Simulation summary

crystal & space group & system & theory & remark & result \\
\hline
an extra O atom in amorphous Ti42Si8N50 & - & mean over cells, without zero-point energy & r²SCAN & not checked against measurements; a saddle's energy may be too low, if the glass itself settled; for H in metallic glasses such barriers are mostly above the measured ones; a learned potential made the glass & permeability activation energy E$_Φ$ per atom referenced to ³O$_2$(g) -1.94 eV; diffusion activation energy E$_D$ 2.81 eV \\
polar o-HfO$_2$ with 6.25% of the cations replaced by Al and 1.56% of the O sites left vacant as compensation & - & (001) film at -3% biaxial strain, one quasi-random Hf30Al2O63 cell, single domain, axis 1 the long one and 3 along the polarization as counted from fluorite & r²SCAN+rVV10 & not checked against measurements & stiffness matrix element C44 83 GPa; stiffness matrix element C55 88 GPa; stiffness matrix element C66 138 GPa \\
Mo (molybdenum) & Im$\bar{3}$m & step kink (step edge ∥ [1$\bar{1}$1]) on the (110) surface, unreconstructed, from the vicinal (11 7 -2) surface with kinks 7.2 Å apart and terraces 8.6 Å wide, for the Mo atom with 13 neighbours within 3.25 Å & GGA-PBEsol & - & outward displacement from the bulk position normal to the vicinal surface 0.02 angstrom; average relative bond-length change Δd/d$_{bulk}$ -0.8 %; occupied d-band center relative to the Fermi level -2.94 eV \\
InGaZnO$_4$ (amorphous, low density, 4.75 g/cm³) & - & Ga atom (bonded to 4 O; 3.34 Å from the defect) at interstitial H (charge +1; as a hydroxyl; nearest metals Ga at 2.4 Å, In at 2.6 Å, Zn at 2.8 Å, Ga at 3.2 Å and Zn at 3.3 Å) & r²SCAN & such values missed their lab check; a learned potential made the glass & quadrupole interaction constant C_Q of the ⁷¹Ga nucleus 16.5 MHz; asymmetry η$_Q$ of the quadrupole coupling tensor 0.72 \\
gas-phase dissociative ionization e⁻ + Mg(OH)(OiPr) → Mg(OiPr) + OH⁺ + 2 e⁻ & - & - & B2GP-PLYP-D3(BJ)//ωB97X-D3(BJ) & not checked against measurements & thermochemical threshold E$_{th}$(0 K) 17.51 eV \\
amorphous In-Ga-Zn oxide (In:Ga:Zn = 3:2:1) & - & O atom (bonded to 1 In, 2 Ga and 1 Zn at 1.91 to 2.12 Å), defect-free, quenched sample 1 & r²SCAN with semicore states & such values missed their lab check; a learned potential made the glass & ¹⁷O QCC (C_Q) 2.53 MHz \\
C$_6$H$_6$ on CsCl-type RuSi(110) with mixed Ru/Si termination & - & 0.97 nm² cell & rev-vdW-DF2 & not checked against measurements & average chemisorption or physisorption energy per adsorbate at 1.0 per nm², negative if bound -0.74 eV; average chemisorption or physisorption energy per adsorbate at 2.1 per nm², negative if bound -0.60 eV \\
α-quartz silica & P3$_2$21 & substitutional C on the O site adjacent to substitutional C on the Si site (CO–CSi), charge -1, spin 1/2, about C1 symmetry, nucleus: C with 3 O at 1.39 to 1.42 Å and 1 C at 1.50 Å, part of the defect, 1.5 Å from the atom with the most spin & HSE & this charge is never the stable one & smallest-magnitude principal value of the ¹³C hyperfine tensor -27.0 MHz; principal ¹³C hyperfine coupling constant of intermediate magnitude -30.6 MHz; ¹³C hyperfine principal value A$_{zz}$ (largest in magnitude) -33.1 MHz; core contribution to A$_{iso}$(¹³C) 2.13 MHz \\
TiBr$_4$ (titanium tetrabromide) & Pa$\bar{3}$ & - & optB88-vdW//rev-vdW-DF2 & not checked against measurements & Gibbs energy of formation, harmonic approximation, 200 °C, Br$_2$ pressure 1 bar, from solid Ti -1.240 eV per atom; Gibbs energy of formation, harmonic approximation, 300 °C, Br$_2$ pressure 1 bar, from solid Ti -1.185 eV per atom; Gibbs energy of formation, harmonic approximation, 400 °C, Br$_2$ pressure 1 bar, from solid Ti -1.131 eV per atom \\
gas-phase reaction AsH2(tBu) + H2O → AsH(tBu)(OH) + H2 & - & - & transition-state theory on CCSD(T)//PBE0-D3(BJ) & not checked against measurements; the barrier from the reactants' complex may be much higher & log10(k′/s⁻¹), with k′ the pseudo-first-order rate constant at 100 Pa co-reactant and 200 °C -24.5; log10(k′/s⁻¹), with k′ the pseudo-first-order rate constant at 100 Pa co-reactant and 300 °C -19.8; log10(k′/s⁻¹), with k′ the pseudo-first-order rate constant at 100 Pa co-reactant and 400 °C -16.5 \\
uncovered W(100) substrate & - & one impact of a neutral 8 eV He atom, incident along the normal, on a line that passes 1.41 Å from W at the top and 1.74 Å from W at the top, slab at 0 K, depths below the host's highest atom, negative above it & r²SCAN molecular dynamics & the total energy wasn't well conserved; one trajectory, not a mean & net potential-energy increase ΔE$_p$ after 90.6 fs 0.44 eV \\
β-Mo$_2$N(001) surface reaction MoO(OH)(ad) + H(ad) → MoO(ad) + H$_2$O(ad) (Mo/N termination) & - & - & r²SCAN+rVV10//rev-vdW-DF2 & this method puts whole depositions too far uphill & energy change of the surface reaction, each species adsorbed on its own 2.15 eV \\
splitting of the Si–O linkage of SiF$_3$-OSi(NH$_2$)$_3$ (a molecular model of silicon oxynitride) by the OH⁻ anion in aqueous media & - & 3 further explicit waters, etchant at 1 mol/L, an alternative to the lowest path found, associative path & LC-ωPBE-D3(BJ)/SMD//B3LYP-D4 & this method missed its lab check & Δ‡G at 25 °C (greatest increase from the reactants or any preceding local minimum) 56.0 kJ mol⁻¹ \\
aqueous cleavage of the Si-N bond of Si(SiH3)(NH2)2-NHSiH3 (a cluster model of silicon-rich nitride) by HF & - & 3 further explicit waters, etchant at 1 mol/L, associative path & LC-ωPBE-D3(BJ)/SMD//B3LYP-D4 & this method missed its lab check & free energy ΔG at 25 °C of transition state 5 (transfer of hydrogen) relative to the free reactants -12.3 kJ mol⁻¹; ΔG of the fifth intermediate (adduct) vs. separated reactants at 25 °C -17.7 kJ mol⁻¹; Gibbs energy ΔG of the post-reactive complex relative to the reactants at infinite separation (25 °C) -69.8 kJ mol⁻¹ \\
AgAuZn2 & Fm-3m & r2SCAN structure & r²SCAN & - & Fermi velocity averaged over the Fermi surface 15.0 ×10⁵ m/s \\
a-WO$_3$ surface (4.1 OH nm⁻²) representing the native oxide of tungsten & - & tetrakis(dimethylamido)hafnium adsorbed, 1.46 nm² cell, gas at 10 Pa & transition-state theory on optB88-vdW//r²SCAN+rVV10 & not checked against measurements; one patch of a glass that a learned potential made & log10 θ$_{eq}$ of the intact molecule at 250 °C, neglecting reactions -0.1 \\